Computed values

r2SCAN-D4/SMD//B3LYP-D4 predicts that wet-chemical oxidation by aqueous HO₂⁻ of the Si-H bond in SiF₃-H (microsolvated by 3 additional H2O, c(etchant) = 1 mol/L, oxidation in multiple steps) (remark: this method missed its lab check) has a free energy of the pre-reaction complex with respect to the isolated reactants at 25 °C of 15.6 kJ mol⁻¹, a free energy ΔG of the reaction intermediate referenced to infinitely separated reactants (adduct, 25 °C) of -61.5 kJ mol⁻¹, a ΔG‡ of TS2 measured from the separated reactants at 25 °C (H–O formation with Si–H and O–O scission) of -40.1 kJ mol⁻¹ and a ΔGPC relative to isolated reactants (T = 25 °C) of -511.9 kJ mol⁻¹.
LC-ωPBE-D3(BJ)/SMD//B3LYP-D4 predicts that aqueous-phase scission of the silicon–germanium bond in SiH₂(OH)-GeH₃ (a molecular model for SiGe) by HF (extra explicit waters: 3, etchant: 1 M, mechanism: associative) (remark: this method missed its lab check) has a free energy of the pre-reaction complex with respect to the isolated reactants at 25 °C of 19.7 kJ mol⁻¹, a relative Gibbs energy of intermediate 1 (adduct, 25 °C, separated reactants = 0) of 55.3 kJ mol⁻¹, a G(TS2) − G(separated reactants) for the Si–Ge bond-breaking step at 25 °C of 81.9 kJ mol⁻¹, a ΔG(IM2) relative to isolated reactants (bond cleaved, new group on central atom, T = 25 °C) of 71.6 kJ mol⁻¹ and a ΔGPC relative to isolated reactants (T = 25 °C) of -79.1 kJ mol⁻¹.
r2SCAN-D4/SMD//B3LYP-D4 predicts that the oxidation of the Ge-Si bond in the SiGe cluster model GeH(SiH₃)₂-SiH₃ by aqueous peracetic acid (3 extra explicit waters, c(etchant) = 1 mol/L, oxidation in one step) (remark: this method missed its lab check) has a free energy of the pre-reaction complex with respect to the isolated reactants at 25 °C of 24.8 kJ mol⁻¹, a Gibbs energy of the transition state relative to the separated reactants (Ge-O forms, Si-O forms, Ge-Si breaks, O-O breaks and H transfer, 25 °C) of 72.5 kJ/mol and a ΔGPC relative to isolated reactants (T = 25 °C) of -376.5 kJ mol⁻¹.
r2SCAN-D4/SMD//B3LYP-D4 gives the aqueous cleavage of the Si-O bond of Si(OH)2-O in the ring Si(OH)2O(Si(OH)2O) (a cluster model of strained SiO2) by HF (extra explicit waters: 3, etchant: 1 M, mechanism: associative) (remark: this method missed its lab check) a free energy of the pre-reaction complex with respect to the isolated reactants at 25 °C of 6.0 kJ mol⁻¹, a free energy of TS1 (Si–F formation with H transfer) relative to the isolated reactants at 25 °C of 18.0 kJ mol⁻¹, a free energy ΔG of the reaction intermediate referenced to infinitely separated reactants (adduct, 25 °C) of -26.3 kJ mol⁻¹ and a ΔGPC relative to isolated reactants (T = 25 °C) of -98.0 kJ mol⁻¹.
ωB97M-V/SMD//B3LYP-D4 predicts that Si–N bond cleavage by aqueous OH⁻ in the silicon nitride cluster model SiH(OH)₂-NHSiH₃ (extra explicit waters: 3, etchant: 1 M, mechanism: associative) (remark: this method missed its lab check) has a free energy of the pre-reaction complex with respect to the isolated reactants at 25 °C of -5.3 kJ mol⁻¹, a Gibbs energy change at 25 °C on going from the separated reactants to transition state 1 (Si-O formation accompanied by 2 H transfers) of 41.9 kJ mol⁻¹, a relative Gibbs energy of intermediate 1 (adduct, 25 °C, separated reactants = 0) of 13.4 kJ mol⁻¹, a relative Gibbs energy of TS2 (hydrogen transfer, 25 °C, separated reactants as zero) of 42.7 kJ mol⁻¹, a ΔG of the second intermediate vs. separated reactants (adduct, 25 °C) of 34.7 kJ mol⁻¹ and a ΔGPC relative to isolated reactants (T = 25 °C) of -38.2 kJ mol⁻¹.
ωB97M-V/SMD//B3LYP-D4 gives Si-O bond breaking by H2O in the water-solvated Si(OH)₃-OSiH₃ cluster model of SiO₂ (3 additional explicit water molecules, pure water, associative mechanism) (remark: this method missed its lab check) a free energy of the pre-reaction complex with respect to the isolated reactants at 25 °C of 11.1 kJ mol⁻¹, a relative Gibbs energy of intermediate 1 (adduct, 25 °C, separated reactants = 0) of 54.8 kJ mol⁻¹, a ΔG of the second intermediate vs. separated reactants (adduct, 25 °C) of 85.5 kJ mol⁻¹, a Gibbs free energy of the third intermediate (adduct) relative to the separated reactants at 25 °C of 73.9 kJ mol⁻¹, a ΔG(isolated reactants → Si–O cleavage TS4) at 25 °C of 74.8 kJ mol⁻¹ and a ΔGPC relative to isolated reactants (T = 25 °C) of 24.5 kJ mol⁻¹.
r2SCAN-D4/SMD//B3LYP-D4 predicts that aqueous Si–Cl bond cleavage in SiCl₂(OH)-Cl by H2O with the assistance of HF (extra explicit waters: 3, etchant: 1 M, mechanism: associative) (remark: this method missed its lab check) has a free energy of the pre-reaction complex with respect to the isolated reactants at 25 °C of 12.7 kJ mol⁻¹, a free energy of TS1 (Si–O formation with H transfer) relative to the isolated reactants at 25 °C of 43.7 kJ mol⁻¹, a relative Gibbs energy of intermediate 1 (adduct, 25 °C, separated reactants = 0) of 27.1 kJ mol⁻¹, a relative Gibbs energy of TS2 (2 H transfers, 25 °C, separated reactants = 0) of 23.6 kJ mol⁻¹, a ΔG of the second intermediate vs. separated reactants (adduct, 25 °C) of 10.7 kJ mol⁻¹ and a Gibbs free energy change from the isolated reactants to the third transition state (coupled Si-Cl cleavage and H transfer) at 25 °C of 24.0 kJ mol⁻¹.
LC-ωPBE-D3(BJ)/SMD//B3LYP-D4 gives aqueous Ga-O scission with F⁻ as the etching species (GaF₂(H₂O)-OGa(OH)₂(H₂O) cluster for Ga₂O₃) (with 3 extra explicit water molecules and 1 M etchant, route where the new group first attaches to the metal) (remark: this method missed its lab check; includes the metal's uptake of water; the metal may hold too few waters; forms with a further bridge, which can be much lower, were left out) a free energy of the pre-reaction complex with respect to the isolated reactants at 25 °C of -3.2 kJ mol⁻¹, a Gibbs free energy of the first transition state (Ga-F bond formation) relative to the separated reactants at 25 °C of 19.6 kJ mol⁻¹, a Gibbs free energy of the intermediate (bond intact, new non-water ligand on the metal) relative to the separated reactants at 25 °C of -17.0 kJ mol⁻¹, a G(TS2) − G(separated reactants) for the Ga–O bond-breaking step at 25 °C of 11.7 kJ mol⁻¹ and a ΔGPC relative to isolated reactants (T = 25 °C) of -4.5 kJ mol⁻¹.
r2SCAN-D4/SMD//B3LYP-D4 predicts that the hydrolytic scission of the Si–N linkage of Si(NHSiH₃)₂(OH)-NHSiH₃, a molecular model of silicon nitride, facilitated by 1,2-diaminoethane in aqueous medium (extra explicit waters: 3, etchant: 1 M, mechanism: associative) (remark: this method missed its lab check) has a free energy of the pre-reaction complex with respect to the isolated reactants at 25 °C of 6.0 kJ mol⁻¹, a Gibbs free energy of the first transition state (Si-O bond formation) relative to the separated reactants at 25 °C of 60.0 kJ mol⁻¹, a relative Gibbs energy of intermediate 1 (adduct, 25 °C, separated reactants = 0) of 49.7 kJ mol⁻¹, a ΔG of the second intermediate vs. separated reactants (adduct, 25 °C) of 39.5 kJ mol⁻¹, a Gibbs energy ΔG of transition state 3 (hydrogen transfer step) with respect to infinitely separated reactants at 25 °C of 52.2 kJ mol⁻¹ and a Gibbs free energy of the third intermediate (adduct) relative to the separated reactants at 25 °C of 26.0 kJ mol⁻¹.
ωB97M-V/SMD//B3LYP-D4 predicts that Si-Si bond oxidation by H₂SO₅ in water (silicon cluster model Si(SiH₃)₂(OH)-SiH₃) (nonconcerted oxidation, 3 additional explicit H₂O, 1 M preformed etchant complex) (remark: this method missed its lab check) has a free energy of the pre-reaction complex with respect to the isolated reactants at 25 °C of 16.0 kJ mol⁻¹, a free energy of TS1 (Si–O formation with H transfer) relative to the isolated reactants at 25 °C of 79.8 kJ mol⁻¹, a free energy ΔG of the reaction intermediate referenced to infinitely separated reactants (adduct, 25 °C) of 78.0 kJ mol⁻¹, a ΔG(TS2) vs. separated reactants (Si–O formation, Si–Si and O–O scission, H transfer, 25 °C) of 92.2 kJ mol⁻¹ and a ΔGPC relative to isolated reactants (T = 25 °C) of -507.9 kJ mol⁻¹.
LC-ωPBE-D3(BJ)/SMD//B3LYP-D4 predicts that the Ti-N bond-breaking reaction in wet etching of an oxidized titanium nitride surface (modeled as the cluster Ti(OH)₃-NHTi(OH)₃) by aqueous OH⁻ (3 more waters included explicitly, 1 mol dm⁻³ etchant, proceeds by hydrolysis) (remark: this method missed its lab check; includes the metal's uptake of water; the metal may hold too few waters; forms with a further bridge, which can be much lower, were left out) has a free energy of the pre-reaction complex with respect to the isolated reactants at 25 °C of -56.6 kJ mol⁻¹, a Gibbs energy of the transition state relative to the separated reactants (Ti-N breaks and H transfer, 25 °C) of -37.9 kJ/mol and a ΔGPC relative to isolated reactants (T = 25 °C) of -100.7 kJ mol⁻¹.
ωB97M-V/SMD//B3LYP-D4 predicts that the aqueous cleavage of the Zr-O bond of ZrF3-OZr(OH)3 (a cluster model of ZrO2) by HCl (3 further explicit waters, etchant at 1 mol/L, its parts already together, a path on which the metal first binds the new group) (remark: this method missed its lab check; includes the metal's uptake of water; the metal may hold too few waters; forms with a further bridge, which can be much lower, were left out) has a free energy of the pre-reaction complex with respect to the isolated reactants at 25 °C of -104.9 kJ mol⁻¹, a Gibbs free energy of the first transition state (Zr-Cl bond formation) relative to the separated reactants at 25 °C of -85.5 kJ mol⁻¹, a Gibbs free energy of the intermediate (bond intact, new non-water ligand on the metal) relative to the separated reactants at 25 °C of -137.9 kJ mol⁻¹, a G(TS2) − G(separated reactants) for the Zr–O bond-breaking step at 25 °C of -80.6 kJ mol⁻¹ and a ΔGPC relative to isolated reactants (T = 25 °C) of -93.9 kJ mol⁻¹.